Simulation summary

MACE-MPA-0 (machine-learned potential) run on V3Ag2 [Fmmm, #69] (remark: doubtful: it relaxed to a cell whose proportions differ from the given one's by over 8%) finished: cell volume per atom = 15.4 Å3/atom
GGA-PBEsol run on Ga4N2PAs [Pm, #6], Mg(Ga) center (site 1 of 4), site fraction 1/16 finished: average DOS within approximately ±0.4 eV of the Fermi level = 0.132 states/eV per atom